[r2SCAN] tetragonal ordered MgGa₃.₇₅Al₀.₂₅ in No. 123: resistivity times mean free path along worst axis = 10.0 ×10⁻¹⁶ Ω m²
[r²SCAN shifted to the HSE06 gap] K3SiH7 in C2/m: refractive index at 589 nm (at 22° from a) = 1.72, refractive index at 589 nm (along b) = 1.72, refractive index at 589 nm (at 19° from c) = 1.73